Mg6Rh5Sn in No. 71 | r²SCAN | Rh 4d partial density of states at the Fermi level per eV per Rh atom 0.30 | Sn 5s partial density of states at the Fermi level per eV per Sn atom 0.069 | Sn 5p partial density of states at the Fermi level per eV per Sn atom 0.42
RhPtBi2 in No. 6 | r²SCAN | Rh 4d partial density of states at the Fermi level per eV per Rh atom 0.58 | Pt 5d partial density of states at the Fermi level per eV per Pt atom 0.26 | Bi 6s partial density of states at the Fermi level per eV per Bi atom 0.047 | Bi 6p partial density of states at the Fermi level per eV per Bi atom 0.37
Cr6AlSi in No. 200 | r²SCAN | Cr 3d partial density of states at the Fermi level per eV per Cr atom 0.49 | Al 3p partial density of states at the Fermi level per eV per Al atom 0.12 | Si 3p partial density of states at the Fermi level per eV per Si atom 0.11
Y2Rh4AlGe3 in No. 115 | r²SCAN | Y 4d partial density of states at the Fermi level per eV per Y atom 1.03 | Rh 4d partial density of states at the Fermi level per eV per Rh atom 0.60 | Al 3p partial density of states at the Fermi level per eV per Al atom 0.63 | Ge 4s partial density of states at the Fermi level per eV per Ge atom 0.056 | Ge 4p partial density of states at the Fermi level per eV per Ge atom 0.54
YPtCu in No. 63 | r²SCAN | Y 4d partial density of states at the Fermi level per eV per Y atom 0.60 | Pt 5d partial density of states at the Fermi level per eV per Pt atom 0.14 | Cu 3d partial density of states at the Fermi level per eV per Cu atom 0.13
Sc4PdCu2In in No. 166 | r²SCAN | Sc 3d partial density of states at the Fermi level per eV per Sc atom 0.93 | Pd 4d partial density of states at the Fermi level per eV per Pd atom 0.13 | Cu 3d partial density of states at the Fermi level per eV per Cu atom 0.13 | In 5s partial density of states at the Fermi level per eV per In atom 0.020 | In 5p partial density of states at the Fermi level per eV per In atom 0.37
Mg5IrPd4 in No. 123 | r²SCAN | Ir 5d partial density of states at the Fermi level per eV per Ir atom 0.24 | Pd 4d partial density of states at the Fermi level per eV per Pd atom 0.14
KLiFe2P2 in No. 99 | r²SCAN | Fe 3d partial density of states at the Fermi level per eV per Fe atom 0.14 | P 3p partial density of states at the Fermi level per eV per P atom 0.055
Ti5Mn4Au in No. 123 | r²SCAN | Ti 3d partial density of states at the Fermi level per eV per Ti atom 0.58 | Mn 3d partial density of states at the Fermi level per eV per Mn atom 0.65 | Au 5d partial density of states at the Fermi level per eV per Au atom 0.16
Pt2AuZn5 in No. 139 | r²SCAN | Pt 5d partial density of states at the Fermi level per eV per Pt atom 0.25 | Au 5d partial density of states at the Fermi level per eV per Au atom 0.071 | Zn 3d partial density of states at the Fermi level per eV per Zn atom 0.007
V3Mn4Al in No. 47 | r²SCAN | V 3d partial density of states at the Fermi level per eV per V atom 0.32 | Mn 3d partial density of states at the Fermi level per eV per Mn atom 0.25 | Al 3p partial density of states at the Fermi level per eV per Al atom 0.24
BaInGe in No. 194 | r²SCAN | Ba 5d partial density of states at the Fermi level per eV per Ba atom 0.62 | In 5s partial density of states at the Fermi level per eV per In atom 0.041 | In 5p partial density of states at the Fermi level per eV per In atom 0.31 | Ge 4s partial density of states at the Fermi level per eV per Ge atom 0.013 | Ge 4p partial density of states at the Fermi level per eV per Ge atom 0.28
Ni2AuSn2Sb2 in No. 166 | r²SCAN | Ni 3d partial density of states at the Fermi level per eV per Ni atom 0.50 | Au 5d partial density of states at the Fermi level per eV per Au atom 0.12 | Sn 5s partial density of states at the Fermi level per eV per Sn atom 0.12 | Sn 5p partial density of states at the Fermi level per eV per Sn atom 0.35 | Sb 5s partial density of states at the Fermi level per eV per Sb atom 0.11 | Sb 5p partial density of states at the Fermi level per eV per Sb atom 0.32
Sb4Te3 in No. 166 | r²SCAN+rVV10 | Sb 5s partial density of states at the Fermi level per eV per Sb atom 0.004 | Sb 5p partial density of states at the Fermi level per eV per Sb atom 0.046 | Te 5s partial density of states at the Fermi level per eV per Te atom 0.005 | Te 5p partial density of states at the Fermi level per eV per Te atom 0.018
AgRhIrO6 in No. 163 | r²SCAN | Ag 4d partial density of states at the Fermi level per eV per Ag atom 0.53 | Rh 4d partial density of states at the Fermi level per eV per Rh atom 1.18 | Ir 5d partial density of states at the Fermi level per eV per Ir atom 0.81 | O 2p partial density of states at the Fermi level per eV per O atom 0.41
FeCo2Pt6 in No. 69 | r²SCAN | Fe 3d partial density of states at the Fermi level per eV per Fe atom 0.32 | Co 3d partial density of states at the Fermi level per eV per Co atom 0.56 | Pt 5d partial density of states at the Fermi level per eV per Pt atom 0.31